Crystal	Space group	Case	Method	Remark	Result
InPu2Rh2	P4/mbm, tetragonal	shear strain of +4.5% between the [110] and [001] directions	PBEsol+D3(BJ)	-	net moment 2.0 μB per atom
CuMnRbTe2	I-4m2, tetragonal	-	HSE12	-	computed band gap 2.0 eV
TlGeS3	P-31m	-	PET-OMAD-S+D3(BJ) (machine-learned potential)	-	elastic constant C44 9.68 GPa; Poisson's ratio (Hill average) 0.318
Pb4S2SeTe	I-42m, tetragonal	-	SCAN	doubtful: it includes the strain energy of another functional's geometry	energy of formation -0.3 eV per atom
Sc4CoGa3	Pmm2	-	PET-OMat-S (machine-learned potential)	without LO-TO splitting	top optical phonon 266 cm⁻¹
AlAsO4	C2	-	DFT (PBEsol)	-	energy relative to the C2221 order 164.2 meV/atom
O7Sr2Ta2	Cmc2_1, orthorhombic	-0.75% strain applied along the [010] axis	SevenNet-l3i5 (machine-learned potential)	-	energy relative to the unstrained cell 0.423 meV/atom; uniaxial stress, positive in tension -1.107 GPa
wurtzite InN	P6_3mc, hexagonal	shear strain of +2.25% between the [1-100] and [11-20] directions	GFN1-xTB (tight binding)	-	energy relative to the unstrained cell 0.847 meV/atom; shear stress 0.695 GPa
Li6N8NbSr4Ta	C2, monoclinic	-	hybrid DFT (HSE06)	-	computed band gap 3.7 eV
Pb3Se2Te3Zn2	R3m, rhombohedral	-	PET-OMat-S (machine-learned potential)	-	volume 30 Å³ per atom
Se4Te3	C2/m, monoclinic	at p = 1.5 GPa	DFT-LDA	doubtful: it relaxed to a cell whose proportions differ from the given one's by over 8%	computed band gap 0.0 eV
NbPt2SSe4Te	Cm, monoclinic	-	BLYP	-	density of states within about 0.2 eV of the Fermi level 0.320 states/eV per atom
AlMg2Zn	P4mm, tetragonal	-	DFT-LDA	-	density of states within about 0.2 eV of the Fermi level 0.401 states/eV per atom; mean Fermi velocity 8.611 10⁵ m/s; energy relative to the P63/mmc structure -13.22 meV/atom
NNb	Fm-3m, cubic	same cell size and shape as HfN	LDA (VWN)	-	mean Fermi velocity 7.952 10⁵ m/s
C26H28N4O2	P2_1/c, monoclinic	at p = 1 GPa	HSE06+D3(BJ)	without LO-TO splitting	top optical phonon 3289 cm⁻¹
Ti2SiGeO8	I-4m2	-	hybrid DFT (HSE06)	-	computed smallest direct gap 4.453 eV